Calculated properties

We ran DFT-PBE on NdRhSn (space group P-62m) and found that its heat of formation is -0.83 eV atom⁻¹.
When F₆FeK₂Rb (space group Fm3̄m, cubic) (start: r²SCAN) is calculated with spin-polarised G0W0@r2SCAN (with PBE+U's spin-orbit coupling added), the spin–orbit-corrected G₀W₀(r²SCAN) bandgap is 6.79 eV, the conduction band edge spin splitting (r2SCAN+G0W0 with SOC) is 0.94 eV and the spin-orbit-corrected offset of the lowest empty d level above E_C in single-shot GW starting from r2SCAN is 0.00 eV.
We ran DFT (r2SCAN) on BaSn₅ (space group P6/mmm, hexagonal) and found that its modulus of rigidity is 14 GPa and its tensile modulus is 38 GPa.
We ran DFT (r2SCAN) on C₂K₂O₅ (space group P1, triclinic) and found that its magnetic moment per atom is 0.00 Bohr magnetons per atom.
When ordered NiBr₀.₅Cl₁.₅ (space group R3̄m, rhombohedral) is calculated with r2SCAN+U, the heat of formation is -0.94 eV atom⁻¹.
We ran DFT (r2SCAN) on CaPo (space group F4̄3m, cubic) and found that its computed E_gap is 2.74 eV.
When Ag₂O₇V₂ (space group C2/m, monoclinic) is calculated with DFT (r2SCAN), the mean atomic volume is 14.7 A^3/atom.
When Ag₂F₆KMo (space group R3̄, rhombohedral) is calculated with r2SCAN+U (remark: the magnetic order is undecided), the magnetic moment per atom is 0.30 Bohr magnetons per atom.